With PET-OMat-S (machine-learned potential), we obtain for orthorhombic AuAg₂InSn [Fmm2] (remark: doubtful: the cell and its end members may not have kept one structure) a ΔH_mix relative to AuAg₂In₂ (I4mm) and AuAg₂Sn₂ (I4mm) of 11.81 meV per atom.